Computed values

Crystal & Symmetry & Functional & Mean bond length between the Nb site and its 15 nearest neighbours [angstrom] \\
\hline
ScNbCoSi2 & C2/m & r²SCAN & 3.028 \\